| formula | space group | case | method | remark | result |
|---|---|---|---|---|---|
| gas-phase dissociative ionization e⁻ + As(vinyl)3 → As(vinyl)2⁺ + C2H3 + 2 e⁻ | - | - | PBE0-D3(BJ)//ωB97X-D3(BJ) | not checked against measurements | reaction threshold energy from thermochemistry at 0 K 10.15 eV |
| InGaZnO4 (amorphous, low density, 4.75 g/cm³) | - | Zn atom (bonded to 4 O at 1.89 to 2.07 Å), pristine structure from quench run 4 | LAK on r2SCAN geometries | such values missed their lab check; a learned potential made the glass | ⁶⁷Zn quadrupolar coupling constant C_Q -20.6 MHz |
| Ir | Fm-3m | jump of one solute Nb atom into a neighboring Ir vacancy, 2.72 Å jump with fractional vector 0, 0.5, 0.5 | PBEsol + a wind-force scattering model | the same calculation in r2SCAN missed its lab check; its sign is often wrong in transition metals | electromigration wind-force coefficient K, Z*_wind × ρ, with j parallel to the jump vector (negative = force in the direction of electron flow) 134 micro-ohm cm |
| anatase TiO2(001) hydroxylated to 4.7 terminal OH groups/nm² | - | Cl atom (in Cl3Hf; bonded to Hf; Cl-Hf 2.35 Å; one of 2 alike) of the adsorbed product of the step O-H* + HfCl4 → O-HfCl3* + HCl, at a coverage of 0.78/nm² | r2SCAN on r2SCAN+rVV10 geometries | the real surface's full reconstruction is left out; the product may have lower forms | ground-state q_Bader(Cl) -0.62 e; Cl Bader charge (core-hole state, incl. hole charge) 0.09 e; number of electrons gained by the adsorbate on core-hole formation from Bader analysis, which overestimates the charge transfer 0.17; peak-to-peak variation of the initial-state chlorine 2p3/2 shift among like atoms 0.12 eV |